Sr₂Pt₂Zn (Immm) / DFT-r2SCAN / ħω_p (intraband, unscreened): 4.76 eV / minimum principal-axis bare plasma energy ħω_p,min: 3.70 eV / lowest plasmon frequency: 7.31 eV / negative of the ratio of the real to the imaginary part of the permittivity at 633 nm: 0.09 / fraction of incident sunlight absorbed by an opaque specimen: 47 % / VLT (10 nm film): 40 %
Ti₄RhPt₃ (Pm) / DFT-r2SCAN / stiffness coefficient c11: 292 GPa / stiffness coefficient c12: 168 GPa / stiffness coefficient c13: 147 GPa / stiffness coefficient c22: 335 GPa / stiffness coefficient c23: 154 GPa / stiffness coefficient c33: 177 GPa
La2In3Ga (Pmm2) / DFT-r2SCAN / La 5d PDOS at E_F (states/eV/La atom): 0.88 / La 4f PDOS at E_F (states/eV/La atom): 0.061 / In 5s PDOS at E_F (states/eV/In atom): 0.013 / In 5p PDOS at E_F (states/eV/In atom): 0.20 / Ga 4s PDOS at E_F (states/eV/Ga atom): 0.018 / Ga 4p PDOS at E_F (states/eV/Ga atom): 0.21
Rb₂Mg₂O₃ (P2₁/c) / DFT-r2SCAN / EFG V_zz (Rb): -10.3 ×10²¹ V/m² / Rb quadrupolar asymmetry parameter η_Q: 0.94 / magnitude of the Rb quadrupole coupling constant: 33.4 MHz / maximum rubidium nuclear quadrupole resonance (NQR) frequency: 19.0 MHz / EFG V_zz (Mg): 1.45 ×10²¹ V/m² / Mg quadrupolar asymmetry parameter η_Q: 0.46